| compound | symmetry | functional | net magnetic moment [μB per atom] |
|---|---|---|---|
| LaB2C | R-3m | DFT (r2SCAN) | 0.0 |